First-principles data

Within PBEsol, a neutral Ti-on-In antisite in MgTiPdIn in P4mm (32-atom cell) is found to have a density of states N(E) averaged over approximately E$_F$ ± 0.4 eV of 0.822 states/eV per atom.